Calculated properties

acetone adsorbed on hydroxylated monoclinic ZrO2(-111), with 4.5 bridging OH per nm², undissociated, 0.75 molecules/nm² by r2SCAN+rVV10 (remark: a bond of the surface opens) → E_def(surface) 2.22 eV, deformation energy of the adsorbate 1.96 eV, interaction energy between the deformed adsorbate and the deformed surface -5.53 eV, E_c^nl contribution to E_ads -0.34 eV